Simulation summary

At the rev-vdW-DF2 level, dicobalt hexacarbonyl tert-butylacetylene adsorbed on Ir(111), with a quarter layer of O in fcc hollows (2×2) (associative (non-dissociative) adsorption at 0.98 nm⁻²) (remark: at best metastable, as a reacted form is lower in r2SCAN+rVV10) shows a min. d(C–Ir), adsorbate C to surface Ir of 2.08 Å.